Computed values

An O atom (bonded to 1 In and 3 Zn; 3.47 Å from the defect) at an O vacancy (charge 0; the missing O was bonded to 4 Zn; nearest metals Zn at 1.6 Å, Zn at 1.8 Å, Zn at 1.9 Å, Zn at 2.1 Å and Zn at 3.5 Å) in amorphous In-Zn mixed oxide with a molar In-to-Zn ratio of 1:3 was studied in LAK on r²SCAN geometries (remark: such values missed their lab check; a learned potential made the glass), where its ¹⁷O quadrupole coupling C_Q (eQV_zz/h) equals -1.72 MHz.
A C atom (in C5H7CuO2; bonded to O and 2 C, and to W of the surface) of the adsorbed product of the step Cu(acac)2 → Cu(acac)* + acac* on bare W(110) (coverage 0.88 per nm²) was studied in r²SCAN ΔSCF on r²SCAN+rVV10 geometries (remark: not checked against measurements; the product may have lower forms), where its work-function-corrected C 1s binding energy shift vs. C with 4 bonded H neighbours in CH4 vapour (Φ of the adsorbate-free surface added) equals -1.03 eV, its initial-state C 1s binding energy shift (vs. C bound to 4 H in gaseous CH4, work function of the adsorbate-free surface added) equals 3.19 eV and its final-state (FS) term of the C 1s CLS (ref. C bound to 4 H in CH4 gas, adsorbate-free surface WF added) equals -4.22 eV.
Within PBEsol on r²SCAN geometries, gallium impurity atoms dissolved in trigonal Ni2Al3 [P-3m1] (chemical potentials bounded by the elemental phases or spontaneous vacancy formation, competing compounds not considered) (remark: the same calculation in r2SCAN missed its lab check; this route is in doubt) is found to have an activation energy for Ni-vacancy-mediated diffusion at equilibrium under Ni-rich conditions, referenced to the most stable site of 6.97 eV, an equilibrium activation energy Q for diffusion via Al vacancies in the Ni-rich limit, measured from its lowest-energy site of 2.67 eV, an equilibrium activation energy Q for diffusion via Ni vacancies in the Al-rich limit, measured from its lowest-energy site of 3.06 eV and an activation energy for Al-vacancy-mediated diffusion at equilibrium under Al-rich conditions, referenced to the most stable site of 3.94 eV.
the reaction AlH2(acac)* → AlH(acac)* + H* on Al/Cu-terminated η2-CuAl(001) (axes b < c < a) (acac: acetylacetonate) was studied in rev-vdW-DF2 (remark: this method puts whole depositions too far uphill), where its reaction energy at infinite separation of the adsorbed species equals 0.07 eV.
A Zn atom (bonded to 4 O; 3.65 Å from the defect) at interstitial H (charge -1; as H on metal; nearest metals Zn at 1.7 Å, Ga at 1.8 Å, In at 2.6 Å, Ga at 3.0 Å and Zn at 3.0 Å) in amorphous phase of In-Ga-Zn-O with 2:1:3 cation stoichiometry was studied in r2SCAN (remark: such values missed their lab check; a learned potential made the glass; usually not the lowest form at this charge), where its ⁶⁷Zn NMR quadrupolar coupling parameter C_Q equals 12.3 MHz and its asymmetry parameter of the nuclear quadrupole interaction equals 0.81.
Within r2SCAN, tin impurity atoms dissolved in orthorhombic TiSi [Pnma] (chemical potentials bounded by the elemental phases or spontaneous vacancy formation, competing compounds not considered) (remark: not checked against measurements) is found to have an activation energy for interstitial diffusion at equilibrium under Ti-rich conditions, referenced to the most stable site of 7.83 eV and an activation energy for interstitial diffusion at equilibrium under Si-rich conditions, referenced to the most stable site of 6.22 eV.
the reaction Ni(Me-amd)2(g) + 4 (CH3)2NNH2(g) → Ni(s) + 2 C2H2(g) + 12 HCN(g) + 17 H2(g) (Me-amd: N,N'-dimethylacetamidinate) was studied in RPBE//rev-vdW-DF2 (remark: this method missed its lab check, putting depositions too far uphill), where its ZPE-uncorrected reaction energy (electronic energies only) equals 19.74 eV, its Gibbs reaction energy at 200 °C, all gases at 1 bar each equals -2.12 eV, its Gibbs reaction energy at 300 °C, all gases at 1 bar each equals -5.72 eV and its Gibbs reaction energy at 400 °C, all gases at 1 bar each equals -9.36 eV.
Within r2SCAN, V_O near the m-ZrO2(001)/a-SiO2 interface (within a-SiO2, 1.9 Å beyond interface 2, first shell of 2 Si) (remark: one site in one model; shallow levels aren't counted) is found to have a q_stable at EF = E_VBM of monoclinic ZrO2 of 2 e and a stable charge with the Fermi level at the CBM of monoclinic ZrO2 of 0.00 e.
Within r²SCAN+rVV10, the band of the O-H stretch of weakly hydrogen-bonded OH bonded to Si (2 modes per cell) at the reacting site after the step O-MoCl4* + SiH4 → O-MoHCl3* + SiH3Cl (earlier: MoCl5 binds at O-H and loses Cl as HCl) on hydroxylated (101) face of α-cristobalite SiO2 with 4.9 OH nm⁻² present as single silanols (slab model with a cell area of 1.6 nm²) (remark: not checked against measurements; noisy force constants; the product may have lower forms) is found to have a surface-normal component of the infrared intensity per cell of 180 km/mol.
Within G0W0@ωB97X-D3(BJ)//ωB97X-D3(BJ), gaseous IrClBr3 (name: tribromochloroiridium) (remark: not checked against measurements; a ground state's spin is unsure) is found to have a binding energy of occupied level 1 counted down from the HOMO, degenerate levels counted once of 9.4 eV, a binding energy of occupied level 2 counted down from the HOMO, degenerate levels counted once of 9.7 eV, a binding energy of occupied level 3 counted down from the HOMO, degenerate levels counted once of 9.9 eV, a binding energy of occupied level 4 counted down from the HOMO, degenerate levels counted once of 10.8 eV, a binding energy of occupied level 5 counted down from the HOMO, degenerate levels counted once of 11.1 eV and a binding energy of occupied level 6 counted down from the HOMO, degenerate levels counted once of 11.8 eV.
Within r²SCAN+rVV10, α-In2Se3-type monolayer In2Se2Te (Se-In-Te-In-Se, bottom to top) (AbCaB form, metals in octahedral sites and middle anion centred, fixed polar-phase cell) (remark: not checked against measurements) is found to have a total energy minus that of the polar structure of 6.16 meV per 5-atom cell.
an V atom occupying an Ti site in amorphous Ti42Si8N50 (site average) was studied in RPBE on r²SCAN geometries (remark: not checked against measurements; a learned potential made the glass), where its substitution energy relative to bulk V and bulk Ti equals 1.12 eV.
The reaction O(surface) + 1/2 S2(g) → S(surface) + 1/2 O2(g) on initially bare rutile GeO2(110), after replacing 2.8 O per nm² by S (1.07 nm² cell) was studied in HSE06//r²SCAN+rVV10 (remark: not checked against measurements; sensitive to the slab's thickness), where its average reaction energy from zero to this coverage equals 1.78 eV.
Te on Sb's site at the Ga core of the 90° Shockley partial in GaSb [F-43m] (Burgers vector 1/6⟨112⟩, line along ⟨110⟩, glide plane (111), core structure: glide set, with the double-period reconstruction, one defect per 17.3 Å of line) was studied in HSE06 on r²SCAN geometries (remark: the same calculation in r2SCAN missed its lab check in Si; includes the potential of a charged line, which depends on the cell; an electronic state is unsure), where its segregation energy to the dislocation with EF at VBM + 0.1 eV, sign chosen so that positive means attraction equals 0.47 eV and its segregation energy to the dislocation with EF at VBM + 0.68 eV, sign chosen so that positive means attraction equals 0.47 eV.
An F atom (bonded to 2 Al of the surface; F-surface Al 1.90 to 1.91 Å) of reacted F2 (split into 2 × F (on Al)) on amorphous Al2O3 bearing 7.2 fluorine atoms per square nanometer (adsorption density 0.90 nm⁻²) was studied in r²SCAN+rVV10 (remark: one small patch, and a learned potential made the glass; the surface is metastable, as it has a lower form; other products may be lower), where its height along the surface normal, measured from the adsorbate-free slab's topmost heavy atom equals -1.5 angstrom.
Within r²SCAN ΔSCF, an O atom (neighbours Ga at 1.80 Å (which has 4 O), Ga at 1.83 Å (4 O), Ga at 1.92 Å (5 O)) in Ga2O3 in the amorphous phase (quenched, defect-free, sample ID 5) (remark: not checked against measurements; a learned potential made the glass) is found to have a ΔBE(O 1s) relative to the O mean in the defect-free film of 0.47 eV.
an extra Na atom in amorphous HfO2 (Fermi level at mid-gap) was studied in r²SCAN+rVV10 on r²SCAN geometries (remark: not checked against measurements; a learned potential made the glass), where its charge state with the lowest formation energy equals 1 e.
Within r2SCAN, an O atom (bonded to 1 In and 2 Zn; 3.18 Å from the defect) at an O vacancy holding two H (charge 0; as two H on metals; the missing O was bonded to 2 In and 1 Ga; nearest metals In at 1.8 Å, Ga at 2.0 Å, In at 2.9 Å, Zn at 3.1 Å and In at 3.3 Å) in amorphous phase of In-Ga-Zn-O with 3:1:1 cation stoichiometry (remark: such values missed their lab check; a learned potential made the glass; includes a lasting rearrangement of the glass) is found to have a ¹⁷O quadrupole coupling C_Q (eQV_zz/h) of 5.53 MHz and an asymmetry parameter of the nuclear quadrupole interaction of 0.43.
Within LAK ΔSCF on r²SCAN geometries, an added Cl atom (bonded to 1 Ti at 2.48 Å and 2 Zr at 2.57 to 2.74 Å; 2.3 Å into the monoclinic ZrO2(010) from the electrode's outer plane) at interstitial Cl (2.3 Å into the monoclinic ZrO2(010) from the electrode's outer plane) in a stack of monoclinic ZrO2(010) between TiN(001) electrodes with 5.5 more O per nm² (remark: atoms' shifts narrowly missed their lab check; one small model of the interface; the oxide's binding energies are probably too high) is found to have a Cl 2p3/2 core-electron binding energy (CEBE) from the Fermi level, with one-line calibration to experiment of 198.70 eV.
Within HSE06 on r²SCAN geometries, an O atom (bonded to 2 In and 2 Zn; 3.73 Å from the defect) at interstitial H (charge -1; as a hydroxyl; nearest metals Zn at 2.5 Å, Zn at 2.5 Å, Zn at 2.6 Å, Zn at 2.7 Å and In at 2.9 Å) in amorphous In-Zn mixed oxide with a molar In-to-Zn ratio of 1:5 (remark: such values missed their lab check; a learned potential made the glass; it may ionize in a larger cell; metals trap two of the electrons, and in HSE06 such forms are almost never as stable as charge +1; includes a lasting rearrangement of the glass) is found to have a ¹⁷O quadrupole coupling C_Q (eQV_zz/h) of 2.26 MHz.
Within RPBE on rescaled r²SCAN geometries, decohesion at a (111) layer of gold atoms substituting for iridium in cubic Ir [Fm-3m] (Γ_Au = 3.91 nm⁻² (1 per 4 primitive 2D cells), cell charge q = 0, cleaved between atomic planes spaced by 2.22 Å) (remark: the same calculation in r2SCAN missed its lab check) is found to have a change in relaxed work of separation per Au atom (bulk-to-surface segregation energy, negative if embrittling) of -1.40 eV and a change in relaxed work of separation ΔW_sep/W_sep,0 relative to the pure crystal of -20.7 %.
an adsorbed Rh3 cluster on otherwise adsorbate-free wurtzite ZnO(10-10) (best structure from the search, no reaction with the substrate) was studied in r²SCAN+rVV10 (remark: this method missed its lab check; the intact adatom is only metastable), where its cluster binding energy per atom vs. separated adatoms on the surface (positive = bound) equals 1.17 eV.
inward hopping of O at the Si termination of ZrSi2(021) (axes c < a < b, the most weakly bound atom of an adsorbed layer of 4.9 O atoms/nm² (3 per cell), with the others left on the surface, from its most stable site up to 2.58 Å deep to that 2.58 to 5.16 Å deep) was studied in BEEF-vdW + harmonic transition-state theory on rescaled rev-vdW-DF2 geometries and vibrations (remark: not checked against measurements), where its common logarithm of the first-order rate constant (s⁻¹) at 200 °C equals -0.1, its common logarithm of the first-order rate constant (s⁻¹) at 300 °C equals 2.2 and its common logarithm of the first-order rate constant (s⁻¹) at 400 °C equals 3.8.
Within PBEsol, erbium-doped ZrO2 in the polar Pca2_1 phase, Er on 6.25% of cation sites with compensating V_O on 1.56% of O sites (lattice-matched to the polar phase's (001) plane under 0% biaxial strain, own minimum-energy orientation, cation disorder from a single Zr30Er2O63 SQS) (remark: not checked against measurements) is found to have a shortest cell edge in the pseudocubic setting of 5.064 angstrom, a middle pseudocubic lattice parameter of 5.098 angstrom and a longest cell edge in the pseudocubic setting of 5.265 angstrom.
Within DD-PBE0 on HSE06 geometries, Ir_Ti in antiferrodistortive SrTiO3 (charge 0, spin 1/2, about C1 symmetry, nucleus: O with 1 Ir at 1.95 Å, 1 Ti at 2.00 Å and 3 Sr at 2.65 to 2.77 Å, 1.95 Å from the atom with the most spin) (remark: some of the distortion may be the host's own) is found to have a ¹⁷O A_iso of -5.47 MHz, a uniaxial hyperfine constant b of the oxygen-17 nucleus (A∥ = a + 2b) of -15.5 MHz, a ¹⁷O quadrupole coupling constant of -5.05 MHz and a net unpaired spin inside the atomic Voronoi polyhedron of 0.097 electrons.
Within PBEsol on r²SCAN geometries, an Re atom occupying an Ti site in amorphous Ti42Si8N50 (site average) (remark: not checked against measurements; a learned potential made the glass; the electronic state varies in some hops; sites were chosen for an easy hop of the host's atom) is found to have an energy barrier for hopping into an adjacent Ti vacancy of 1.62 eV.
The band of the bend of CH bonded to two C and Ru (mixed with the C-C stretch of CH bonded to two C and Ru; the highest in wavenumber of 7 such; 2 modes per cell) at the reacting site after the step RuCp2 → Ru(C5H5)* + C5H5* on bare (0001)-oriented Ru (slab model with a cell area of 1.0 nm²) was studied in rev-vdW-DF2 (remark: such values missed their lab check in r2SCAN+rVV10; the product may have lower forms), where its mean harmonic wavenumber weighted by IR intensity equals 1404 cm^-1.
The Y_Hf–H_i complex in m-HfO2 (charge +1, spin 1/2, about C1 symmetry, nucleus: Hf with 7 O at 2.06 to 2.19 Å, 2.17 Å from the atom with the most spin) was studied in HSE06, where its net unpaired spin inside the atomic Voronoi polyhedron equals -0.014 electrons, its net p-electron spin within the atom's projector augmented-wave sphere equals -0.001 electrons and its d-projected spin magnetization within the atom's PAW sphere equals -0.014 electrons.
The Sc_Zr–H_i complex in monoclinic ZrO2 (charge -1, spin 1/2, about C1 symmetry, nucleus: Zr with 7 O at 2.13 to 2.26 Å, with the most spin) was studied in DD-PBE0 on HSE06 geometries (remark: this charge is never the stable one), where its net unpaired spin inside the atomic Voronoi polyhedron equals 0.342 electrons.
the reaction HCOOH* → COOH* + H* on Rh(211) precovered with 9.4 CO per nm² (1.07 nm² cell) was studied in harmonic transition-state theory on rev-vdW-DF2 (remark: this method missed its lab check on clean surfaces' barriers; the barrier may be too high, as the path starts above the reactants' lowest state), where its log10 of the forward rate constant in s⁻¹ at 200 °C equals 3.3, its log10 of the forward rate constant in s⁻¹ at 300 °C equals 4.9 and its log10 of the forward rate constant in s⁻¹ at 400 °C equals 6.0.
the transition state in the aqueous oxidation of the Ge-Ge bond of GeH(GeH3)(SiH3)-GeH3 (a cluster model of SiGe) by peracetic acid (3 further explicit waters, etchant at 1 mol/L, one-step oxidation; at this point: 2 Ge-O bonds form, Ge-Ge breaks, O-O breaks and H transfer) was studied in ωB97M-V/SMD//B3LYP-D4 (remark: probably too high, as this functional overestimates saddles with a long O-O bond), where its WBI of the Ge–Ge bond to the leaving group equals 0.72, its net atomic charge of the germanium centre from intrinsic atomic orbitals equals 0.06 e, its leaving-germanium IAO charge equals 0.39 e and its Wiberg index for the partially formed Ge-O bond equals 0.23.
Within optB86b-vdW, 6-layer MoS2 in AbA BcB AbA CaC BcB CaC stacking (site letters run upward through the stack, cations lowercase and anions uppercase) (remark: not checked against measurements) is found to have a calculated energy band gap of 0.91 eV.